Computed values

* Nb on Mo's site beside an adatom of H in free-standing monolayer 2H-MoS2: r²SCAN+rVV10 (remark: the same atoms are lower as another defect; not checked against measurements) formation energy when neutral (from bcc Nb, H2 gas and bcc Mo) -0.30 eV
* R-type (parallel) bilayer GaS with the stacking sequence AbbA BccB, stacking sequence read from the bottom up, capital letters denote anions: rev-vdW-DF2 (remark: not checked against measurements) dipole potential step (upper vacuum relative to lower vacuum) -16.4 mV, in-plane rigid-layer mode frequency 16.2 cm⁻¹, rigid-layer breathing mode frequency 30.3 cm⁻¹, atom-averaged electrostatic potential of the upper layer minus that of the lower layer -16.5 mV
* Ir/Ir(111), single adatom at a B-type step with alternating Ir and Sb edge atoms: DFT (PBEsol) (remark: the same calculation in r2SCAN+rVV10 missed its lab check on barriers; the adatom is metastable, as it's lower once it enters or rearranges the surface; the added element's arrangement is assumed) hopping activation energy on the upper side of the step, on the terrace 0.332 eV, hopping activation energy along the base of the step 0.862 eV, hopping barrier for interlayer transport down the step, measured from the upper-edge site 1.121 eV, Ehrlich–Schwöbel barrier via hopping (saddle-point energy at the step minus that on the terrace) 0.739 eV, energy barrier for an adatom at the upper step edge to descend by exchange with a step-edge atom 0.517 eV, additional step-edge barrier for exchange descent, taken as descent saddle energy minus terrace saddle energy 0.136 eV
* adsorbate-free Cu(100) surface, ordered monolayer of the phosphonic acid C10H6F17O3P (R-PO(OH)2 → RPO3H* + ½ H2, R = 1H,1H,2H,2H-perfluorodecyl): optB88-vdW on rev-vdW-DF2 geometries (remark: this kind of calculation missed its lab check) grafting density giving the lowest per-molecule energy (of 2.25, 2.63 and 3.16) 2.63 molecules/nm²
* IGZO (R3m, #160), Rh_Ga, best-case growth conditions for incorporation, μ_Rh = -0.73 eV and μ_Ga = -3.76 eV with the elemental standard states as zero: r²SCAN with HSE06 band edges (remark: the defect may not keep this charge in a larger cell; not checked against measurements) E_f(q = -2, E_F = E_VBM) 8.41 eV
* Ti(NH3)I3 adsorbed on TiN(100) exposing both N and Ti atoms: RPBE//rev-vdW-DF2 (remark: the same calculation in rev-vdW-DF2 missed its lab check) ΔE_form (ref. Ti(s), HI(g), NH3(g), H2(g)) -4.92 eV
* SrTiO3 (perovskite, 4 f.u.) with Al-for-Ti substitution (×1) and interstitial H (×1), stress-free P1 cell, most stable ordering found, pseudocubic frame with a ≤ b ≤ c: PBEsol on r²SCAN+rVV10 geometries (remark: not checked against measurements) site-averaged aa component of the Al Born effective charge tensor 3.99 e, site-averaged b-axis Born effective charge of aluminum 4.06 e, average Born effective charge of Al along the c axis 3.55 e, site-averaged aa component of the O Born effective charge tensor -2.79 e, site-averaged b-axis Born effective charge of oxygen -2.84 e, average Born effective charge of O along the c axis -2.72 e
* ordered Hf0.5Zr0.5O2 (Pc, #7), O_i–H_i, polar orthorhombic phase, Hf and Zr in alternate (001) planes, charge 0, spin 1/2, about C1 symmetry, nucleus: Zr with 8 O at 2.08 to 2.25 Å, 2.23 Å from the atom with the most spin: PBEsol on HSE06 geometries (remark: this charge is never the stable one; the isotropic part is numerically unsure by about 3 MHz; the isotropic part lacks core polarization) ⁹¹Zr Fermi contact term A_iso 10.2 MHz
* SiH3I* → SiH3* + I* on the Si-terminated CoSi2(111) surface: harmonic transition-state theory on RPBE//rev-vdW-DF2 log₁₀(k_−1/s⁻¹), reverse step, per site with θ = 1 for each reacting adsorbate, T = 300 °C -2.1, log10 of the reaction probability per gas-surface collision at 300 °C -11.7
* α-quartz silicon dioxide (P3221, #154), F_O–F_O, charge +1, spin 1/2, about C1 symmetry, nucleus: O with 2 Si at 1.60 to 1.63 Å, 1.6 Å from the atom with the most spin: hybrid DFT (HSE06) (remark: this charge is never the stable one) ¹⁷O hyperfine coupling (A_xx + A_yy + A_zz)/3 -48.1 MHz, ¹⁷O axial hyperfine parameter b with A∥ = a + 2b -4.98 MHz, eQV_zz/h at the ¹⁷O nucleus -5.87 MHz, quadrupole asymmetry parameter 0.16, spin density integrated over the atom's Voronoi cell 0.032 electrons, s-projected spin magnetization within the atom's PAW sphere 0.005 electrons
* pseudomorphic Pb overlayer on clean ZrN(100): r²SCAN+rVV10 (remark: this method missed its lab check on wetting; the program warned about an electronic state) formation energy per atom of monolayer 3 relative to the unstrained bulk metal 0.11 eV
* a-In-Zn-O (cation ratio In:Zn = 1:3), Zn atom (neighbours O at 2.00, 2.04, 2.09, 2.11 and 2.37 Å; H at 1.74 Å; nearest metal Zn at 2.78 Å; 1.74 Å from the defect) at interstitial H (charge 0; as H on metal; nearest metals Zn at 1.7 Å, Zn at 1.8 Å, Zn at 2.8 Å, Zn at 2.9 Å and In at 2.9 Å): LAK on r²SCAN geometries (remark: a learned potential made the glass; the structure isn't a minimum in HSE06; the isotropic part lacks core polarization; this form is never the stable one in HSE06) ⁶⁷Zn Fermi contact coupling constant -44.1 MHz, ⁶⁷Zn hyperfine coupling A_xx (smallest-magnitude principal value) -27.9 MHz, intermediate-magnitude ⁶⁷Zn A-tensor principal component -43.7 MHz, ⁶⁷Zn hyperfine tensor eigenvalue of greatest magnitude -60.5 MHz
* a-In–Ga–Zn–O with cation ratio In:Ga:Zn = 1:3:2, Ga atom (bonded to 4 O; 3.52 Å from the defect) at interstitial H (charge -1; as a hydroxyl; nearest metals Zn at 2.5 Å, In at 2.7 Å, Ga at 2.8 Å, In at 2.8 Å and In at 3.0 Å): LAK on r²SCAN geometries (remark: such values missed their lab check; a learned potential made the glass; metals trap two of the electrons, and in HSE06 such forms are almost never as stable as charge +1; includes a lasting rearrangement of the glass) nuclear quadrupole coupling constant C_Q of ⁷¹Ga -11.1 MHz
* supported Ti_6 cluster on bare c-TaN(100) with a distorted substrate, lowest-energy isomer identified, without surface reaction: RPBE (remark: the same calculation in r2SCAN+rVV10 missed its lab check; a larger cell may hold a lower, longer shape; rests on an intact structure that is metastable against reacting with the surface; a soft, vacancy-free slab, unlike the real crystal) binding energy per atom relative to isolated adatoms (positive = bound) 1.14 eV, ΔE per atom relative to bulk metal 0.49 eV, per-atom atomization energy of the supported cluster, to free atoms and the bare surface 4.32 eV, fragmentation energy into adsorbed clusters of 4 and 2 atoms 1.58 eV, fragmentation energy into adsorbed clusters of 3 and 3 atoms 2.56 eV
* step in which adsorbed Al(CH3)2 and adsorbed IrCl(CO)3 react to give adsorbed Al(CH3)2Cl and adsorbed Ir(CO)3 on Al/Ir-terminated IrAl(110): RPBE//rev-vdW-DF2 activation barrier with respect to the separately adsorbed reactants 0.26 eV
* Mn single atom on pristine GaSe monolayer, free-standing: rev-vdW-DF2 on r²SCAN+rVV10 geometries (remark: not checked against measurements) energy barrier for passing through the monolayer from its lowest-energy site 1.20 eV
* thermal ALD of Ru on Ru(0001) using Ru(acac)3 and NH3, doses: 10 Pa for 2 s then 100 Pa for 10 s, with 5 s purges, acac: acetylacetonate: a mean-field microkinetic model on r²SCAN+rVV10//rev-vdW-DF2 (worse than guessing on published processes) (remark: this model missed its lab check; the model has no sink for the precursor's carbon, so any that stays limits growth; no growth of Ru, with solid C favoured; that may be false, as this functional puts deposition too far uphill) net areal density of Ru atoms added per cycle at 100 °C 0.00 atoms/nm², net areal density of Ru atoms added per cycle at 200 °C 0.00 atoms/nm², net areal density of Ru atoms added per cycle at 300 °C 0.010 atoms/nm²
* polar orthorhombic (Pca2_1) Hf0.5Zr0.5O2, Gd on 3.12% of cation sites, Sc on 3.12% of cation sites, compensating O vacancies on 1.56% of O sites, fully relaxed, single Hf15Zr15GdScO63 SQS: r²SCAN+rVV10 mean Born charge of gadolinium 3.99 e, mean Born charge of hafnium 5.22 e, mean Born charge of zirconium 5.31 e, mean Born charge of scandium 4.03 e, mean Born charge of oxygen -2.63 e
* bond-breaking step that turns adsorbed SiF2I into adsorbed SiF2 plus iodine adatom on Ni/Si-terminated NiSi(111): RPBE//rev-vdW-DF2 (remark: not checked against measurements) reaction energy E_rxn, non-interacting separate adsorbates -0.61 eV
* amorphous HfO2 surface with an OH density of 6.7 nm⁻², reaction SiMe(NMe2)3 → SiMe(NMe2)2* + NMe2* (SiMe(NMe2)3 = tris(dimethylamino)(methyl)silane), lateral cell area: 1.19 nm²: r²SCAN+rVV10 (remark: not checked against measurements; one patch of a glass that a learned potential made; other bonds change too) reaction energy with the products still adsorbed, referenced to the separated reactants -1.02 eV
* bare Al(111), O atom (in Cl2MoO; bonded to Mo, and to Al of the surface) of the adsorbed product of the step MoO2Cl2 → MoOCl2* + O*, coverage 0.91 per nm²: r²SCAN ΔSCF on r²SCAN+rVV10 geometries (remark: not checked against measurements; the product may have lower forms) O 1s binding energy shift relative to O bonded to Mo in gas-phase MoO2Cl2 (work function of the adsorbate-free surface added) -4.09 eV, O 1s binding-energy shift excluding final-state relaxation, relative to O bound to Mo in gaseous MoO2Cl2 and aligned to the vacuum level by adding the adsorbate-free work function -1.34 eV, final-state term of ΔBE(O 1s) vs. O bonded to Mo in gas-phase MoO2Cl2, after adding the work function Φ of the adsorbate-free surface -2.75 eV
* ditungsten nitride (I41/amd, #141): TASK (remark: not checked against measurements; the lattice has imaginary phonons at 295 K in one or more functionals) total Fermi surface area, summed over both spins 34.3 Å⁻², v_F (Fermi-surface average) 5.82 ×10⁵ m/s, electronic density of states at the Fermi energy, N(E_F) 0.471 states/(eV atom)
* β-Si3N4(10-10) with mixed NH2 (4.5 per nm²) and NH (4.5 per nm²) termination, reaction NH2* + HCOOH → O2CH* + NH3 (surface group's replacement), 1.32 nm² slab cell: transition-state theory on rev-vdW-DF2//r²SCAN+rVV10 (remark: not checked against measurements; a barrierless path may exist) log10(k/s⁻¹) from the adsorbed state at 400 °C 4.5
* c-Ge (Fd-3m) at a substitutional Tl doping level of 6.8×10²⁰ cm⁻³ (atomic fraction 1.56%), periodic charge-neutral doping, pristine r2SCAN lattice constants, SOC not included, using the L-valley conduction band edge: TASK on r²SCAN geometries (remark: not checked against measurements) E_c(Γ) − E_CBM in the undoped host -0.077 eV, Gamma-valley energy shift with respect to the CB edge due to doping 0.006 eV, energy of the Δ valley (0.81 of the way from Γ to X) above the conduction band minimum in the undoped host 0.439 eV, shift in CB valley position relative to E_C after doping, at 0.81 of the distance from the zone center to X -0.009 eV